Computed values

SiGe [R-3m], (10-10) biaxial strain, ε = +1% by Tersoff (force field) → strain energy 2.389 meV/atom, direction-averaged in-plane stress σ_ip (positive for tension) 1.775 GPa
Mo2S3Te [P-6m2], (0001) biaxial strain, ε = +2% by MACE-MPA-0+D3(BJ) (machine-learned potential) → strain energy 11.92 meV/atom, direction-averaged in-plane stress σ_ip (positive for tension) 4.745 GPa
LiSbO3 [R-3], (11-20) biaxial strain, ε = -3% by PET-OMAD-S+D3(BJ) (machine-learned potential) → strain energy 10.39 meV/atom, direction-averaged in-plane stress σ_ip (positive for tension) -5.354 GPa
InGaSeTe [R3m], (0001) biaxial strain, ε = +1.5% by PBE+D3(BJ) → strain energy 2.760 meV/atom, direction-averaged in-plane stress σ_ip (positive for tension) 1.025 GPa
GeSi2 [C2/m], +3% biaxial strain in the (001) plane, other dimensions held by Tersoff (force field) → strain energy 23.64 meV/atom, direction-averaged in-plane stress σ_ip (positive for tension) 5.676 GPa
WMo2Si6 [C222], uniaxial strain ε = -0.8% along [010] by TPSS → strain energy 1.162 meV/atom, σ_uniaxial (tensile > 0) -3.447 GPa
cubic ZnSe, (001) biaxial strain, ε_∥ = -4.5%, ε_⊥ = 0 by Stillinger-Weber (force field) → strain energy 48.72 meV/atom, direction-averaged in-plane stress σ_ip (positive for tension) -9.497 GPa
Sr3Ti2SnO9 [P4/mmm], uniaxial strain ε = -2.4% along [001] by DFT (PBEsol) → strain energy 7.262 meV/atom, σ_uniaxial (tensile > 0) -7.871 GPa
PdNi3Ge2Si2 [Pm], (010) biaxial strain, ε = -1.5% by MACE-MPA-0 (machine-learned potential) → strain energy 2.171 meV/atom, direction-averaged in-plane stress σ_ip (positive for tension) -1.685 GPa
TiSiO4 [P63mc], (0001) biaxial strain, ε = -0.5% by MACE-MPA-0+D3(BJ) (machine-learned potential) → strain energy 0.473 meV/atom, direction-averaged in-plane stress σ_ip (positive for tension) -0.727 GPa
Co2SiO4 [Fd-3m], +1% biaxial strain in the (001) plane, other dimensions held by rigid-ion Morse (force field) → strain energy 2.317 meV/atom, direction-averaged in-plane stress σ_ip (positive for tension) 3.715 GPa
Hf2ZrTiS8 [P2/m], (001) biaxial strain, ε = -2% by PBE+D3(BJ) → strain energy 9.544 meV/atom, direction-averaged in-plane stress σ_ip (positive for tension) -3.663 GPa
CdAs2 [I4122], (001) biaxial strain, ε_∥ = +3%, ε_⊥ = 0 by DFT (PBEsol) → strain energy 11.26 meV/atom, direction-averaged in-plane stress σ_ip (positive for tension) 2.369 GPa
rocksalt CsCl, uniaxial strain ε = +0.5% along [111] by DFT (PBE) → strain energy 0.045 meV/atom, σ_uniaxial (tensile > 0) 0.067 GPa
tetragonal HfO2, (001) biaxial strain, ε = +3% by rSCAN → strain energy 36.07 meV/atom, direction-averaged in-plane stress σ_ip (positive for tension) 17.30 GPa
AlInGa2Sb4 [P-4m2], (100) biaxial strain, ε_∥ = -1.5%, ε_⊥ = 0 by PET-MAD-S 1.6 (machine-learned potential) → strain energy 5.060 meV/atom, direction-averaged in-plane stress σ_ip (positive for tension) -1.821 GPa